Calculated properties

[PBEsol+U] tetragonal Co₂GdSi₂ (P4/mmm), lattice fixed to that of GdIr₂Si₂: average DOS within approximately ±0.4 eV of the Fermi level = 0.750 states/eV per atom, spin polarization P close to the Fermi level = 13.72 %, maximum local spin moment = 6.919 μB
[optB88-vdW] Nb5Ir (P2/m): average DOS within approximately ±0.4 eV of the Fermi level = 0.797 states/eV per atom
[HSE06] cubic GaAs₂ (Pa3̄) (remark: doubtful): average DOS within approximately ±0.4 eV of the Fermi level = 0.357 states/eV per atom
[r2SCAN] CsCl-type CaPd (Pm-3m): average DOS within approximately ±0.4 eV of the Fermi level = 0.341 states/eV per atom
[BEEF-vdW] trigonal Mo₂WO₈ (P3̄m1): average DOS within approximately ±0.4 eV of the Fermi level = 0.282 states/eV per atom
[r2SCAN] monoclinic AuAg₃Nb (Cm): average DOS within approximately ±0.4 eV of the Fermi level = 0.739 states/eV per atom, largest normal-mode wavenumber at the simulation cell's Brillouin-zone center = 181.1 cm⁻¹, enthalpy of mixing ΔH_mix from the I4/m end members NbAu₄ and NbAg₄ = -43.07 meV atom⁻¹
[rVV10] monoclinic VNb₃Se₁₀ (Pm): average DOS within approximately ±0.4 eV of the Fermi level = 0.269 states/eV per atom
[HSE06] tetragonal Ti₈Si₅C (I4̄): average DOS within approximately ±0.4 eV of the Fermi level = 0.459 states/eV per atom
[rev-vdW-DF2] monoclinic ordered Hf₀.₂₅Zr₀.₇₅Ge (Cm): average DOS within approximately ±0.4 eV of the Fermi level = 0.376 states/eV per atom
[optB88-vdW] tetragonal MoTa₂ (P4/mmm): average DOS within approximately ±0.4 eV of the Fermi level = 0.971 states/eV per atom
[LDA] cubic GaPtCr₄S₈ (F4̄3m): average DOS within approximately ±0.4 eV of the Fermi level = 0.505 states/eV per atom, spin polarization P close to the Fermi level = 48.04 %, maximum local spin moment = 2.738 μB
[SOGGA] trigonal Ge₁₁C₅ (P3m1): average DOS within approximately ±0.4 eV of the Fermi level = 0.174 states/eV per atom
[r2SCAN] Au4SnSb (P4mm): average DOS within approximately ±0.4 eV of the Fermi level = 0.309 states/eV per atom, largest normal-mode wavenumber at the simulation cell's Brillouin-zone center = 152.7 cm⁻¹
[LAK] tetragonal ditungsten boride (I4/mcm): average DOS within approximately ±0.4 eV of the Fermi level = 0.469 states/eV per atom
[AM05] MgLaScPt2 (F222): average DOS within approximately ±0.4 eV of the Fermi level = 0.750 states/eV per atom
[PBEsol] InGeGaTe3 (Fmm2): average DOS within approximately ±0.4 eV of the Fermi level = 0.376 states/eV per atom
[r2SCAN+D3(BJ)-ATM] Ti2AlAg (P4/mmm): average DOS within approximately ±0.4 eV of the Fermi level = 1.071 states/eV per atom, enthalpy of mixing ΔH_mix from the P4/mmm end members TiAl and TiAg = 7.771 meV atom⁻¹
[LDA+SOC] tetragonal Al₃Pd₂Ru (P4/mmm): average DOS within approximately ±0.4 eV of the Fermi level = 0.312 states/eV per atom
[r2SCAN] tetragonal PbSnS₄ (I422): average DOS within approximately ±0.4 eV of the Fermi level = 0.029 states/eV per atom, enthalpy of mixing ΔH_mix from the I4/mcm end members PbS₂ and SnS₂ = 2.125 meV atom⁻¹
[r2SCAN] monoclinic AlGa₃Sb₂PN (Pm): average DOS within approximately ±0.4 eV of the Fermi level = 0.093 states/eV per atom, largest normal-mode wavenumber at the simulation cell's Brillouin-zone center = 512.3 cm⁻¹, enthalpy of mixing ΔH_mix from the Pmm2 end members Ga₃AlSb₃N and Ga₃AlP₃N = 14.19 meV atom⁻¹
[WC] tetragonal RhCr (P4/mmm): average DOS within approximately ±0.4 eV of the Fermi level = 1.098 states/eV per atom
[WC] orthorhombic ordered MnFeHf₀.₅Zr₀.₅Si₂ (C222): average DOS within approximately ±0.4 eV of the Fermi level = 0.661 states/eV per atom, spin polarization P close to the Fermi level = -26.43 %, maximum local spin moment = 2.337 μB
[BEEF-vdW] orthorhombic AlGa₂SbAs₂ (C222): average DOS within approximately ±0.4 eV of the Fermi level = 0.379 states/eV per atom
[rev-vdW-DF2] orthorhombic ordered SrAuP₀.₅Sb₀.₅ (Amm2): average DOS within approximately ±0.4 eV of the Fermi level = 0.201 states/eV per atom
[HSE06] monoclinic ScInO₂ (C2/m): average DOS within approximately ±0.4 eV of the Fermi level = 0.240 states/eV per atom, largest normal-mode wavenumber at the simulation cell's Brillouin-zone center = 616.8 cm⁻¹
[r2SCAN] orthorhombic NiCeGe₃ (Fmm2): average DOS within approximately ±0.4 eV of the Fermi level = 0.764 states/eV per atom, spin polarization P close to the Fermi level = 66.28 %, maximum local spin moment = 0.951 μB
[PBEsol] monoclinic Sn₃TaS₅Se₃ (Pm), lattice fixed to that of VSn₃S₅Se₃: average DOS within approximately ±0.4 eV of the Fermi level = 0.196 states/eV per atom
[LDA] tetragonal W₃Ta₂HfC₆ (P4/mmm), lattice fixed to that of HfTa₂Nb₃C₆: average DOS within approximately ±0.4 eV of the Fermi level = 0.419 states/eV per atom
[LDA] ZrV5C6 (P4/mmm), on the lattice of ZrTi5C6: average DOS within approximately ±0.4 eV of the Fermi level = 0.652 states/eV per atom
[HSE06] monoclinic Sn₄GeSe₆ (C2/m): average DOS within approximately ±0.4 eV of the Fermi level = 0.321 states/eV per atom, enthalpy of mixing ΔH_mix from the C2/m end members Sn₅Se₆ and Ge₅Se₆ = 3.318 meV atom⁻¹
[r2SCAN+rVV10] W2Nb2Ge3Si5 (P4mm): average DOS within approximately ±0.4 eV of the Fermi level = 0.245 states/eV per atom
[PBEsol] monoclinic Be₃HgS₂Te₂ (Cm): average DOS within approximately ±0.4 eV of the Fermi level = 0.171 states/eV per atom, largest normal-mode wavenumber at the simulation cell's Brillouin-zone center = 673.4 cm⁻¹